Calculated properties

rhombohedral calcium nickel oxide (Ca3Ni4O8) [#166] / r2SCAN+U / volumetric mass density: 4.71 g/cm3 / energy relative to competing phases: 70 meV/atom
C14 HfOs2 / PBE / volumetric mass density: 18.44 g/cm3 / energy relative to competing phases: 54 meV/atom / cohesive energy Ec: 8.13 eV/atom / N(EF): 0.90 per eV per atom